Simulation summary

With r2SCAN molecular dynamics, we obtain for the recoil ejection of Cu from the surface of clean Cu(111) + 13.7 H/nm² (kick along the outward normal to the Cu atom, which has 9 Cu-Cu and 3 Cu-H bonds to the surface and lies 0.79 Å below the highest atom, 0.66 nm² cell at 0 K, one trajectory after a recoil of 5.653 eV) a force pulling the Cu back (at 13.95 fs) of 0.98 eV/Å, a force pulling the Cu back (at 24.95 fs) of 1.26 eV/Å, a force pulling the Cu back (at 40.35 fs) of 1.81 eV/Å, a force pulling the Cu back (at 55.75 fs) of 2.33 eV/Å, a force pulling the Cu back (at 73.35 fs) of 2.10 eV/Å and a force pulling the Cu back (at 97.55 fs) of 1.47 eV/Å.